Computed values

MnCo3Ge2 (P-3m1)
functional: r²SCAN
volume: 12 Å³/atom

film of Cu(111) on CaSb₂O₆(112̄0)
functional: r2SCAN+rVV10
shortest distance across: 1.89 Å
interface dipole: -0.915 eV

film of Bi₃Se₄(0001) on PbSe(111)
functional: r2SCAN+rVV10
remark: this method failed a lab check: work of separation
work of separation: 0.343 J/m²

hexagonal CdSe(101̄0)/Ba₂ZnN₂(001) heterojunction, coincidence cell 2
functional: r2SCAN+rVV10 with HSE06 band edges
valence offset (film less substrate): -1.44 eV
conduction offset (film less substrate): -1.16 eV

film of orthorhombic perovskite BaTiO₃(100) on ZrOS(100), coincidence cell 2
functional: r2SCAN+rVV10
work of separation: 2.16 J/m²
shortest distance across: 1.97 Å
interface dipole: 0.240 eV

BeZnGe₂As₄ (I4̄2m)
functional: r²SCAN
volume: 21 Å³/atom

Fm-3m TiN(100) on Pnma Tl2BeF4(001)
functional: r2SCAN+rVV10
shortest distance across: 2.14 Å
interface dipole: 0.147 eV

film of ThO₂(110) on AlF₃(101̄4)
functional: r2SCAN+rVV10
work of separation: 0.955 J/m²
shortest distance across: 1.76 Å
interface dipole: -3.09 eV

I41md NbAs(001) on F-43m InP(110)
functional: r2SCAN+rVV10 with HSE06 band edges
remark: this method failed a lab check: a barrier's change between two metals on one substrate
electron barrier: 0.577 eV
hole barrier: 0.805 eV

PtTeS/ZrS₂ heterobilayer
functional: r2SCAN+rVV10 with HSE06 band edges
electron barrier from the lower sheet into the upper: -0.257 eV

BaWO₄(001)/In₂S₃(001) heterojunction
functional: r2SCAN+rVV10 with HSE06 band edges
valence offset (film less substrate): -2.24 eV
conduction offset (film less substrate): 2.04 eV

Pnma GeS(001) on P63/mmc SrIn2P2(0001)
functional: r2SCAN+rVV10
work of separation: 0.928 J/m²
shortest distance across: 2.53 Å
interface dipole: -0.0752 eV

Fm-3m Ag(111) on F-43m BeSe(111)A, fit 3
functional: r2SCAN+rVV10
shortest distance across: 2.66 Å
interface dipole: 0.658 eV

Hg0.125Zn0.8125Mg0.0625Te/Al0.75Ga0.25Sb on GaSb(110)
functional: HSE06 + SOC
hole barrier from the first layer into the second: -0.434 eV
calculated first layer's gap: 1.62 eV
calculated second layer's gap: 1.34 eV

film of TbMg(100) on body-centered cubic W(111), coincidence cell 3
functional: r2SCAN+rVV10
work of separation: 3.66 J/m²
shortest distance across: 2.69 Å
contact potential: -1.35 eV

Ti₃AlC(110) contact on BAs(110)
functional: r2SCAN+rVV10 with HSE06 band edges
remark: this method failed a lab check: a barrier's change between two metals on one substrate
electron barrier: 0.974 eV
hole barrier: 0.780 eV

KAgO(110)/AlInN₂(010) [wurtzite (10-10)] heterojunction, coincidence cell 2
functional: r2SCAN+rVV10 with HSE06 band edges
valence offset (film less substrate): -1.02 eV
conduction offset (film less substrate): -0.578 eV

film of cubic C(111) on hexagonal BN(0001), coincidence cell 2
functional: r2SCAN+rVV10
shortest distance across: 1.51 Å

film of Si(110) on GdTaO₄(010), coincidence cell 2
functional: r2SCAN+rVV10
work of separation: 0.903 J/m²
shortest distance across: 1.75 Å
interface dipole: 0.931 eV

film of TbMg(100) on GeSe(100), coincidence cell 3
functional: r2SCAN+rVV10
shortest distance across: 2.76 Å
interface dipole: -0.916 eV

film of TiSi(110) on KBiS₂(101̄4)
functional: r2SCAN+rVV10
remark: this method failed a lab check: work of separation
work of separation: 1.25 J/m²

I4/mmm ZrAl3(001) on I4/mmm Sr3Ti2O7(001)
functional: r2SCAN+rVV10
remark: this method failed a lab check: work of separation
work of separation: 2.03 J/m²

P42/mnm CoGa3(001) on I-42m Cu2CdGeTe4(001)
functional: r2SCAN+rVV10
remark: this method failed a lab check: work of separation
work of separation: 1.62 J/m²

Ca3V on amorphous HfO2
functional: r2SCAN with HSE06 band edges
remark: a learned potential made the glass; doubtful
hole barrier: 4.64 eV

Al(100) contact on Si₃Ge(110) [diamond structure (100)], coincidence cell 3
functional: r2SCAN+rVV10 with HSE06 band edges
remark: this method failed a lab check: a barrier's change between two metals on one substrate
electron barrier: 0.552 eV
hole barrier: 0.273 eV

LaScO₃/LaAl₀.₂₅Lu₀.₇₅O₃ grown on BaSnO₃(001)
functional: a dielectric-dependent hybrid + SOC
remark: this method failed a lab check: barrier for electrons
electron barrier from the first layer into the second: 0.657 eV

film of Sb₂Te₃(0001) on GaSb(111)A
functional: r2SCAN+rVV10
work of separation: 0.537 J/m²
shortest distance across: 2.76 Å
interface dipole: 0.0572 eV

Mg₃Sb₂(0001)/MnSe(100) heterojunction
functional: r2SCAN+rVV10 with HSE06 band edges
valence offset (film less substrate): 1.23 eV
conduction offset (film less substrate): -0.453 eV

Mg₂ZnS₃ (Cmc2₁)
functional: HSE
complexity factor of the electrons in HSE06: 1
electron mass in HSE06, in the lightest direction: 0.25 mₑ
electron mass in HSE06, in the heaviest direction: 0.27 mₑ
least vertical distance from the electrons' band to the next, near its edge, in HSE06: 1.05 eV
assured complexity factor of the electrons in HSE06: 1
assured density-of-states mass of the electrons in HSE06: 0.25 mₑ

Ag(100) contact on Rb₂HgO₂(001)
functional: r2SCAN+rVV10 with HSE06 band edges
remark: this method failed a lab check: a barrier's change between two metals on one substrate
electron barrier: 2.62 eV
hole barrier: 0.772 eV

film of Si₃Ge(112) [diamond structure (110)] on SiO₂(101) [P4₃2₁2], coincidence cell 2
functional: r2SCAN+rVV10
shortest distance across: 1.65 Å

Fm-3m TiN(100) on P-1 Mg2V2O7(001)
functional: r2SCAN+rVV10
remark: this method failed a lab check: work of separation
work of separation: 1.51 J/m²